First-principles data

compound, functional, remark, result
crystalline TaZrN2 on amorphous ZrO2, DFT-r2SCAN, a learned potential made the glass; this method failed its lab check, gate electrode EWF 4.131 eV
crystalline Ru on amorphous HfSiO4 with 7 O/nm² between them, DFT-r2SCAN, a learned potential made the glass; this method failed its lab check, gate electrode EWF 5.937 eV
"crystalline MoTaN2/amorphous HfO2 gate stack, interfacial oxygen 4.5 nm⁻²", DFT-r2SCAN, a learned potential made the glass; this method failed its lab check, gate electrode EWF 4.658 eV
Sn3Hf on amorphous ZrO2, DFT-r2SCAN, a learned potential made the glass; this method failed a lab check: effective work function on HfO₂, gate electrode EWF 3.946 eV
Sr/amorphous HfO2 gate stack, DFT-r2SCAN, a learned potential made the glass; this method failed a lab check: effective work function on HfO₂, gate electrode EWF 3.199 eV
"crystalline W3ZrC4/amorphous ZrO2 gate stack, interfacial oxygen 7 nm⁻²", DFT-r2SCAN, a learned potential made the glass; this method failed its lab check, gate electrode EWF 4.031 eV
crystalline Mo3AlN4/amorphous Al2O3 gate stack, DFT-r2SCAN, a learned potential made the glass; this method failed its lab check, gate electrode EWF 3.343 eV
crystalline TiV on amorphous ZrO2 with 2 O/nm² between them, DFT-r2SCAN, a learned potential made the glass; this method failed its lab check, gate electrode EWF 3.713 eV
largely disordered LaTl/amorphous Al2O3 gate stack, DFT-r2SCAN, a learned potential made the glass; this method failed its lab check, gate electrode EWF 2.955 eV
"crystalline TiAlN2/amorphous ZrO2 gate stack, interfacial oxygen 2 nm⁻²", DFT-r2SCAN, a learned potential made the glass; this method failed its lab check, gate electrode EWF 3.709 eV
Mo3Hf/amorphous ZrO2 gate stack, DFT-r2SCAN, a learned potential made the glass; this method failed a lab check: effective work function on HfO₂, gate electrode EWF 3.921 eV
La3Si on amorphous HfO2, DFT-r2SCAN, a learned potential made the glass; this method failed a lab check: effective work function on HfO₂, gate electrode EWF 3.242 eV
Ni3Ti/amorphous SiO2 gate stack, DFT-r2SCAN, a learned potential made the glass, gate electrode EWF 4.093 eV; Φm of the separated electrode 4.129 eV; unrelaxed work of separation 1.255 J m-2
"largely disordered PtTi/amorphous HfO2 gate stack, interfacial oxygen 2 nm⁻²", DFT-r2SCAN, a learned potential made the glass; this method failed its lab check, gate electrode EWF 4.065 eV
crystalline MoTa/amorphous ZrO2 gate stack, DFT-r2SCAN, a learned potential made the glass; this method failed its lab check, gate electrode EWF 3.789 eV
"crystalline Zr3Hf/amorphous HfO2 gate stack, interfacial oxygen 2 nm⁻²", DFT-r2SCAN, a learned potential made the glass; this method failed its lab check, gate electrode EWF 3.433 eV
"largely disordered Mg3Nb/amorphous ZrO2 gate stack, interfacial oxygen 7 nm⁻²", DFT-r2SCAN, a learned potential made the glass; this method failed its lab check, gate electrode EWF 3.398 eV
Co3Ta/amorphous HfO2 gate stack, DFT-r2SCAN, a learned potential made the glass; this method failed a lab check: effective work function on HfO₂, gate electrode EWF 4.028 eV
Nb3La/amorphous ZrO2 gate stack, DFT-r2SCAN, a learned potential made the glass; this method failed a lab check: effective work function on HfO₂, gate electrode EWF 3.577 eV
crystalline AlNb/amorphous ZrO2 gate stack, DFT-r2SCAN, a learned potential made the glass; this method failed its lab check, gate electrode EWF 3.784 eV
crystalline IrNi/amorphous HfO2 gate stack, DFT-r2SCAN, a learned potential made the glass; this method failed its lab check, gate electrode EWF 4.877 eV
"crystalline Pt3Al/amorphous HfO2 gate stack, interfacial oxygen 2 nm⁻²", DFT-r2SCAN, a learned potential made the glass; this method failed its lab check, gate electrode EWF 5.241 eV
Ir3Zr on amorphous HfO2, DFT-r2SCAN, a learned potential made the glass; this method failed a lab check: effective work function on HfO₂, gate electrode EWF 4.378 eV
"largely disordered NiTa/amorphous ZrO2 gate stack, interfacial oxygen 2 nm⁻²", DFT-r2SCAN, a learned potential made the glass; this method failed its lab check, gate electrode EWF 4.066 eV
largely disordered La3Ta/amorphous ZrO2 gate stack, DFT-r2SCAN, a learned potential made the glass; this method failed its lab check, gate electrode EWF 3.407 eV
largely disordered Ca3Zn on amorphous HfSiO4, DFT-r2SCAN, a learned potential made the glass; this method failed its lab check, gate electrode EWF 3.550 eV
W3Sr/amorphous SiO2 gate stack, DFT-r2SCAN, a learned potential made the glass, gate electrode EWF 3.086 eV; Φm of the separated electrode 2.403 eV
"crystalline V3Pb/amorphous Al2O3 gate stack, interfacial oxygen 2 nm⁻²", DFT-r2SCAN, a learned potential made the glass; this method failed its lab check, gate electrode EWF 3.902 eV
"largely disordered Pb3W/amorphous ZrO2 gate stack, interfacial oxygen 7 nm⁻²", DFT-r2SCAN, a learned potential made the glass; this method failed its lab check, gate electrode EWF 4.488 eV
"crystalline MoTiN2/amorphous ZrO2 gate stack, interfacial oxygen 2 nm⁻²", DFT-r2SCAN, a learned potential made the glass; this method failed its lab check, gate electrode EWF 4.260 eV
Pb3Mo/amorphous HfO2 gate stack, DFT-r2SCAN, a learned potential made the glass; this method failed a lab check: effective work function on HfO₂, gate electrode EWF 4.131 eV
Mo3Ag on amorphous Al2O3, DFT-r2SCAN, a learned potential made the glass; this method failed a lab check: effective work function on HfO₂, gate electrode EWF 3.988 eV